Computed values

r²SCAN+SOC run on ε-Cu3Sn (Pmmn), (001) surface, 9.6 Å film finished: specific surface energy = 0.87 J m-2
Tersoff (force field) run on zinc(II) oxide (ZnO) (R3m), (11-20) surface plane, slab thickness = 6.4 Å finished: specific surface energy = 0.64 J m-2
DFT-HSE06 run on Mo2TaTi (P4mm), (110) surface plane, slab thickness = 6.7 Å (remark: doubtful: it includes the strain energy of another functional's geometry) finished: specific surface energy = 2.80 J m-2
DFT-r2SCAN run on Al4InAsSb4 (R3m), (11-20) surface plane, slab thickness = 6.5 Å finished: specific surface energy = 0.61 J m-2
N12 run on AuRuTa (I4mm), (110) surface plane, slab thickness = 4.7 Å finished: specific surface energy = 1.95 J m-2
sX-LDA run on CdCN2 (R-3m), (11-20) surface, 12.3 Å film (remark: doubtful: it includes the strain energy of another functional's geometry) finished: specific surface energy = 0.65 J m-2
DFT-r2SCAN run on Al3CuAu2Hf3 (P-62m), (10-10) surface plane, slab thickness = 11.6 Å finished: specific surface energy = 2.00 J m-2
DFT-r2SCAN run on Co8N (Fm-3m), (111) surface plane, slab thickness = 16.4 Å (remark: doubtful: it includes the strain energy of another functional's geometry) finished: specific surface energy = 2.34 J m-2